Calculated properties

| crystal | space group | case | theory | remark | result | experiment |
|---|---|---|---|---|---|---|
| Al | Fm-3m | free-standing 0.4 nm thick (100) film, 2 atomic layers | r2SCAN | this method missed its lab check on elements' work functions | WF 4.53 eV | - |
| gas-phase ion-pair formation e⁻ + Mo(O)MeCl → MoOCl⁺ + CH3⁻ + e⁻ | - | - | r2SCAN-D4//ωB97X-D3(BJ) | not checked against measurements | 0 K thermochemical limit for the reaction 11.16 eV | - |
| silicon (Si) | - | Sn_Si, neutral | r2SCAN | - | Sn off-site displacement Δr 0.00 angstrom | - |
| Hf(NH2)I4(ads) → Hf(NH)I4(ads) + H(ads) on HfN(100) with mixed Hf/N termination | - | - | optB88-vdW//rev-vdW-DF2 | the same calculation in rev-vdW-DF2 missed its lab check; the program warned about an electronic state | activation energy (E_a) relative to the adsorbed reactant state 1.35 eV | - |
| isolated P⁰–W⁰ atom pair | - | lowest electronic state found, relative to the separate atoms | scalar-relativistic MP2 | not checked against measurements; lacks spin-orbit coupling, which matters here; less sure, as one determinant describes the pair poorly | interaction energy at a separation of 1.1 Å 75.99 eV | - |
| monoclinic Hf0.5Zr0.5O2, space group P21/c, doped with beryllium (3.12% of cation sites) and containing 1.56% compensating oxygen vacancies | - | clamped to the polar phase's (111) plane at -2% biaxial strain, in its own lowest orientation, one quasi-random Zr16Hf15BeO63 cell | PBEsol | not checked against measurements; the monoclinic phase is strongly distorted | mean static relative permittivity at constant strain 22.6; ε_zz(0) at fixed strain, z along the film normal, long axis ≈55° and twofold axis ≈55° from z, z within its acute angle 22.8; ε_∞ (mean) 5.07; minimum principal static dielectric constant (clamped, constant strain) 17.1; intermediate principal low-frequency dielectric constant at constant strain, ionic plus electronic 22.2; highest principal component of the static clamped-strain permittivity 28.6 | - |
| reaction star-C4* → CCC* + C* on Al-terminated θ-CuAl2(001) | - | star-C4: three bare carbon atoms around a fourth | r2SCAN+rVV10//rev-vdW-DF2 | the same calculation in rev-vdW-DF2 missed its lab check; the surface itself rearranges | activation energy (E_a) relative to the adsorbed reactant state 0.69 eV | - |
| bcc tantalum | - | - | RPBE | not checked against measurements | dimensionless electron–phonon coupling λ_el-ph 0.936; transport lambda from the Eliashberg transport spectral function, 2∫α²_trF(ω)/ω dω 0.900; logarithmic mean phonon energy, ω_log 12.0 meV | electron–phonon coupling constant = 0.69 (tunnelling) |
| reaction Ti(CH3)Cp2* → TiCp2* + CH3* on Al-terminated Al3Ti(110) | - | - | rev-vdW-DF2 | this method missed its lab check; only an estimate, as no saddle converged | activation energy (E_a) relative to the adsorbed reactant state 0.25 eV | - |
| molybdenum disilicide (MoSi2) | I4/mmm | substrate-free layer, 0.68 nm thick, parallel to the (110) plane, 3 atomic layers, with 5.6 H atoms/nm² adsorbed in an ordered layer on the top face, 300 K, current along [1-10] | RPBE on rescaled r2SCAN geometries | not checked against measurements | ballistic conductance per width G/W at -0.2 eV relative to the Fermi level 5.12 G₀/nm; ballistic conductance per width G/W at -0.1 eV relative to the Fermi level 3.69 G₀/nm; ballistic conductance per width G/W at +0.1 eV relative to the Fermi level 3.47 G₀/nm; ballistic conductance per width G/W at +0.2 eV relative to the Fermi level 4.27 G₀/nm | - |
| Ru/NiAl(110) (single adatom, bare surface) | - | - | transition-state theory on r2SCAN+rVV10 | this method missed its lab check on barriers | Γ_hop per path in the easiest direction at 25 °C 71 s⁻¹; Γ_hop per path in the easiest direction at 100 °C 9900 s⁻¹; Γ_hop per path in the easiest direction at 250 °C 2.8e+06 s⁻¹; Γ_hop per path in the easiest direction at 400 °C 6.3e+07 s⁻¹ | - |
| anatase (titanium dioxide) | - | Cu_Ti, charge -1, spin 1, about D2d symmetry | PBEsol on HSE06 geometries | - | total copper spin population 0.91 electrons; total oxygen spin population 1.00 electrons; total titanium spin population 0.09 electrons | - |